DFT results

Compound & Case & Theory & Remark & Result \\
\hline
amorphous SiO$_2$ with 4.1 OH per nm², carrying the product of O-H* + MoOCl$_4$ → O-MoOCl$_3$* + HCl & H2 adsorbed, A = 1.45 nm² per cell & transition-state theory on ωB97M-V//r2SCAN+rVV10 & not checked against measurements; one patch of a glass that a learned potential made; the slab has a lower form & log10 of the rate constant for non-dissociative desorption in s⁻¹ at 150 °C 12.0; log10 of the rate constant for non-dissociative desorption in s⁻¹ at 250 °C 11.9; log10 of the rate constant for non-dissociative desorption in s⁻¹ at 350 °C 11.8; log10 of the rate constant for non-dissociative desorption in s⁻¹ at 450 °C 11.7 \\
Ca-doped, O-deficient tetragonal ZrO$_2$ (P42/nmc) with Ca on 3.12% of cation sites and compensating vacancies on 1.56% of O sites & stress-free, Zr$_{31}$CaO$_{63}$ SQS supercell, one configuration & PBEsol & not checked against measurements & mean high-frequency relative permittivity 5.51 \\
an adlayer of atomic P on Al/Co-terminated CoAl(110) & 0.91 nm² cell & r2SCAN+rVV10//rev-vdW-DF2 & not checked against measurements; the slab's lower magnetic state isn't used & average formation energy per adsorbate at a coverage of 1.1 nm⁻², relative to gas-phase PH$_3$ and H$_2$ -1.69 eV; average formation energy per adsorbate at a coverage of 4.4 nm⁻², relative to gas-phase PH$_3$ and H$_2$ -1.67 eV; average formation energy per adsorbate at a coverage of 11.0 nm⁻², relative to gas-phase PH$_3$ and H$_2$ -1.12 eV; average formation energy per adsorbate at a coverage of 13.2 nm⁻², relative to gas-phase PH$_3$ and H$_2$ -1.04 eV; average formation energy per adsorbate at a coverage of 15.4 nm⁻², relative to gas-phase PH$_3$ and H$_2$ -0.91 eV; average formation energy per adsorbate at a coverage of 17.6 nm⁻², relative to gas-phase PH$_3$ and H$_2$ -0.81 eV \\
3-layer stack of BN in Ab Bc Ca stacking & stacking listed bottom to top, anions in uppercase, symmetric dual-gate doping, electronic temperature 300 K, fixed atomic positions & LDA & not checked against measurements & fraction of holes in layer 1 from the bottom at p = 3×10¹³ cm⁻² 0.62; fraction of holes in layer 2 from the bottom at p = 3×10¹³ cm⁻² 0.20; fraction of holes in layer 3 from the bottom at p = 3×10¹³ cm⁻² 0.19; fraction of holes in layer 1 from the bottom at p = 1×10¹³ cm⁻² 0.81; fraction of holes in layer 2 from the bottom at p = 1×10¹³ cm⁻² 0.16; fraction of holes in layer 3 from the bottom at p = 1×10¹³ cm⁻² 0.03 \\